PBEsol on HSE06 geometries predicts that the calcium-indium pair (Ca$_\text{Ga}$–In$_\text{Ga}$) in wurtzite GaN (charge 0, spin 1/2, about C1 symmetry, nucleus: Ga with 4 N at 1.92 to 1.98 Å, 1.98 Å from the atom with the most spin) (remark: the isotropic part lacks core polarization) has a ⁶⁹Ga isotropic hyperfine coupling of -51.8 MHz and a b(⁶⁹Ga) (axial hf term, A∥ = a + 2b) of -1.94 MHz.
PBEsol on HSE06 geometries predicts that strontium substituting for gallium (Sr$_\text{Ga}$) in beta-Ga$_{2}$O$_{3}$ (C2/m) (charge +2, spin 3/2, on the Ga site with 6 O at a mean 2.00 Å, about Cs symmetry, nucleus: Ga with 4 O at 1.81 to 1.88 Å, 1.88 Å from the atom with the most spin, mean of 2 alike) (remark: a lower, rearranged state exists; a state with opposed spins is lower; the ground state is unsure; the isotropic part lacks core polarization) has a ⁶⁹Ga isotropic hyperfine coupling of -17.4 MHz and a b(⁶⁹Ga) (axial hf term, A∥ = a + 2b) of 0.52 MHz.